Computed values

PBEsol run on Na2InBC2 (space group P-6m2) finished: density of states N(E) averaged over approximately EF ± 0.2 eV = 0.228 states/eV per atom
PW91 run on CoPdGe2 (space group Pmn2_1), under uniaxial strain of +3% in the [100] direction finished: cell volume per atom = 15.1 Å³ per atom
SevenNet-0 (machine-learned potential) run on SiCO4 (space group P2) finished: lowest Γ-point phonon frequency excluding acoustic modes (imaginary reported as negative) = 89.56 cm-1
PBE run on h-BN-type MgO, (11-20) in-plane biaxial strain of -2.4% finished: strain perpendicular to the (11-20) plane = 2.771 %